First-principles data

At the r2SCAN+rVV10 on rescaled rev-vdW-DF2 geometries level, a single Ti-for-Ta substitution 3.7 Å deep in the N-terminated ε-TaN(10-11) slab (remark: the same calculation in rev-vdW-DF2 missed its lab check on pure metals) shows a substitution energy of Ti for Ta relative to bulk Ti and bulk Ta of -1.08 eV.
At the r2SCAN+rVV10 on rescaled rev-vdW-DF2 geometries level, Sb substituting for one Ti atom 4.2 Å beneath the Si-terminated (021) surface of C49-TiSi2 (axes a < c < b) (remark: the same calculation in rev-vdW-DF2 missed its lab check on pure metals; the real surface would probably be partly covered by its own adatoms) shows a Sb-on-Ti defect formation energy E_f (chemical potentials: gas-phase SbH3 − 3/2 H2 for Sb, elemental solid for Ti) of 4.99 eV.
At the r2SCAN+rVV10 on rescaled rev-vdW-DF2 geometries level, a single Mo_Al defect 5.7 Å beneath the Al-terminated NiAl(100) surface (remark: the same calculation in rev-vdW-DF2 missed its lab check on pure metals; the clean slab may be magnetic) shows a substitution energy of Mo for Al relative to bulk Mo and bulk Al of 2.59 eV.
According to rev-vdW-DF2, Mo/Si-terminated tetragonal MoSi2(110) with one Mo atom at 0.1 Å depth replaced by Pd (remark: this method missed its lab check on pure metals) has a substitution energy of Pd for Mo relative to bulk Pd and bulk Mo of -0.95 eV and a seg. energy (ref. like site at depth 4.6 Å, negative favors this site) of -2.94 eV.
According to rev-vdW-DF2, the Ta_Co defect 1.9 Å beneath the Co/Si-terminated (110) surface of CoSi2 (Ta relaxes off the site) (remark: this method missed its lab check on pure metals; metastable, as the impurity lies lower away from the site) has an E_sub (Ta from Ta(s), Co to FM Co(s)) of 1.86 eV.
According to RPBE on rescaled rev-vdW-DF2 geometries, Br in place of one Si atom 0.7 Å below the Si/Ti-terminated TiSi(210) surface (axes b < c < a, Br relaxes off the site) (remark: the same calculation in rev-vdW-DF2 missed its lab check on pure metals) has a reaction energy for substituting Br for Si, consuming HBr(g) and yielding ½ H2(g) and Si(s) of 0.65 eV and a seg. energy (ref. like site at depth 5.0 Å, negative favors this site) of -2.97 eV.
At the RPBE on r2SCAN geometries level, Zn on Ta's site in amorphous Ni50Ta50 (mean over sites) (remark: not checked against measurements; a learned potential made the glass; only 2 sites gave a value) shows a substitution energy relative to bulk Zn and bulk Ta of -0.04 eV.
According to RPBE on rescaled rev-vdW-DF2 geometries, TiN(100) with one Ti at 0.2 Å depth replaced by Ga (remark: the same calculation in rev-vdW-DF2 missed its lab check on pure metals) has a Ga-on-Ti defect formation energy E_f (chemical potentials: gas-phase GaH3 − 3/2 H2 for Ga, elemental solid for Ti) of 2.53 eV and a seg. energy (ref. like site at depth 4.2 Å, negative favors this site) of -0.58 eV.
At the rev-vdW-DF2 level, a single indium solute atom on a substitutional site 2.5 Å below the (111) surface of molybdenum (remark: this method missed its lab check on pure metals) shows an In-on-Mo defect formation energy E_f (chemical potentials: gas-phase InH3 − 3/2 H2 for In, elemental solid for Mo) of -0.51 eV and a seg. energy (ref. like site at depth 5.2 Å, negative favors this site) of 0.12 eV.
At the r2SCAN+rVV10 on rescaled rev-vdW-DF2 geometries level, Nb replacing one Ni atom at a depth of 0.7 Å in Ni-terminated δ-Ni2Si(100) (axes b < a < c) (remark: the same calculation in rev-vdW-DF2 missed its lab check on pure metals; the clean slab may be magnetic; a host atom moved far off its site) shows an E_sub (Nb from Nb(s), Ni to FM Ni(s)) of 1.34 eV.
According to RPBE on rescaled rev-vdW-DF2 geometries, substitutional Pd at the Si site 4.2 Å below the Si-terminated (011) surface of MnP-type RhSi (axes b < a < c) (remark: the same calculation in rev-vdW-DF2 missed its lab check on pure metals) has a substitution energy of Pd for Si relative to bulk Pd and bulk Si of 2.94 eV.
At the r2SCAN+rVV10 on rescaled rev-vdW-DF2 geometries level, rhodium replacing one silicon atom in the topmost atomic plane of the nickel/silicon-terminated (010) surface of NiSi (axes b < a < c) (remark: the same calculation in rev-vdW-DF2 missed its lab check on pure metals) shows a substitution energy of Rh for Si relative to bulk Rh and bulk Si of 1.07 eV and a seg. energy (ref. like site at depth 5.0 Å, negative favors this site) of -0.94 eV.